Computed values

HSE06 hybrid DFT gives O-site H (H(O)) in cubic calcium metasilicate perovskite (site fraction 1/24) an a-axis length of 3.583 angstrom, a ⟨dNN⟩ (dopant site, 2-fold coordination) of 1.839 angstrom and a change in cell volume per atom of 1.329 %.